Calculated properties

1. NaCa2Ir2O7 in #36: r2SCAN+rVV10 bulk modulus 152 GPa
2. KEuSi in #63: r2SCAN+rVV10 bulk modulus 14 GPa
3. Y4TaN5 in #79: r²SCAN bulk modulus 167 GPa
4. ScHfVAl3 in #160: r²SCAN bulk modulus 110 GPa
5. KBaFe3Co3 in #38: r²SCAN bulk modulus 28 GPa
6. holmium digermanate in #227: r²SCAN bulk modulus 223 GPa
7. V7S8 in #12: r²SCAN bulk modulus 93 GPa
8. PtZr8As4Te8 in R-3m: r²SCAN bulk modulus 66 GPa
9. MgPt2Al in #123: r²SCAN bulk modulus 175 GPa
10. RhOs3Te8 in #148: r²SCAN bulk modulus 127 GPa
11. Ga7Al9SiAs15 in #160: r²SCAN bulk modulus 73 GPa
12. Ag2MgO4 in #141: r²SCAN bulk modulus 76 GPa